DFT results

Within DFT (PBEsol), Fe substituting for Ru in Ru2ZnSi (P4/mmm) (25% Fe) is found to have a density of states within about 0.4 eV of the Fermi level of 0.763 states/eV per atom, a spin polarisation near the Fermi level of -41.02 %, a net spin moment of the cell of 1.86 μB and a largest spin moment on one atom of 1.457 μB.
Ga4AsSb3 (R3m) was studied in PBE+D3(BJ), where its density of states within about 0.4 eV of the Fermi level equals 0.049 states/eV per atom.